Simulation summary

MgZrO3 (space group R-3); r2SCAN; shear modulus 77 GPa; Young modulus 198 GPa
W2Re2O13 (space group C2); r²SCAN+U+rVV10; shear modulus 20 GPa; Young modulus 49 GPa
monoclinic ZnSnP2 (space group Cm); r2SCAN; shear modulus 43 GPa; Young modulus 109 GPa
triclinic Ca7Ge9O24 (space group P1); r2SCAN; shear modulus 60 GPa; Young modulus 155 GPa